Computed values

Q: What does r2SCAN give for an In atom (with a share of the trapped electrons; neighbours O at 2.10, 2.17 and 2.23 Å; nearest metal Zn at 2.71 Å; 3.84 Å from the defect) at interstitial H (charge -1; as a hydroxyl; nearest metals Zn at 2.4 Å, Zn at 2.4 Å, Zn at 2.5 Å, In at 2.5 Å and In at 3.1 Å) in amorphous indium-zinc oxide (5:1 In:Zn) (remark: not checked against measurements; a learned potential made the glass; metals trap two of the electrons, and in HSE06 such forms are almost never as stable as charge +1; includes a lasting rearrangement of the glass; without the cell's charged background, about 0.2 eV higher per unit of positive charge; with the core hole its sign may differ)?
A: The initial-state In 1s binding-energy shift (relative to its element's mean in the defect-free film) is 0.57 eV and the initial-state In 1s binding-energy shift (relative to the same atom without the defect) is 0.21 eV.

Q: What does r2SCAN give for an In atom (with a share of the trapped electrons; neighbours O at 2.13, 2.15, 2.18 and 2.20 Å; nearest metal In at 2.81 Å; 4.08 Å from the defect) at interstitial H (charge -1; as a hydroxyl; nearest metals In at 2.4 Å, In at 2.5 Å, In at 2.6 Å, Zn at 2.6 Å and In at 2.9 Å) in amorphous In-Zn oxide (In:Zn = 2:1) (remark: not checked against measurements; a learned potential made the glass; the structure isn't a minimum in HSE06; it may ionize in a larger cell; metals trap two of the electrons, and in HSE06 such forms are almost never as stable as charge +1; includes a lasting rearrangement of the glass; without the cell's charged background, about 0.2 eV higher per unit of positive charge; with the core hole its sign may differ)?
A: The initial-state In 1s binding-energy shift (relative to its element's mean in the defect-free film) is 0.38 eV and the initial-state In 1s binding-energy shift (relative to the same atom without the defect) is 0.47 eV.

Task: estimate the r2SCAN result for an In atom (bonded to 7 O; to 6 O without the defect; 3.82 Å from the defect) at an O vacancy holding two H (charge 0; as two H on metals; the missing O was bonded to 2 In and 2 Ga; nearest metals Ga at 1.8 Å, In at 2.3 Å, Ga at 2.5 Å, In at 2.6 Å and Ga at 3.5 Å) in amorphous indium-gallium oxide (3:1 In:Ga) (remark: not checked against measurements; a learned potential made the glass; with the core hole its sign may differ).
Answer: initial-state In 1s binding-energy shift (relative to its element's mean in the defect-free film) 0.12 eV and initial-state In 1s binding-energy shift (relative to the same atom without the defect) 0.06 eV

Task: estimate the r2SCAN result for an In atom (bonded to 6 O; 3.58 Å from the defect) at interstitial H (charge -1; as a hydroxyl; nearest metals Zn at 2.4 Å, In at 2.6 Å, Ga at 2.6 Å, In at 2.7 Å and In at 2.9 Å) in amorphous mixed oxide of indium, gallium and zinc in the atomic proportions 3:1:1 (remark: not checked against measurements; a learned potential made the glass; metals trap two of the electrons, and in HSE06 such forms are almost never as stable as charge +1; includes a lasting rearrangement of the glass; without the cell's charged background, about 0.2 eV higher per unit of positive charge; with the core hole its sign may differ).
Answer: initial-state In 1s binding-energy shift (relative to its element's mean in the defect-free film) 0.08 eV and initial-state In 1s binding-energy shift (relative to the same atom without the defect) 0.19 eV